Calculated properties

Crystal, Case, Method, Compression modulus [GPa], lab value
NaCl-type ScSb, at 3 GPa, DFT (PBEsol), 84, ScSb (Fm-3m) at ambient pressure: bulk modulus = 58 GPa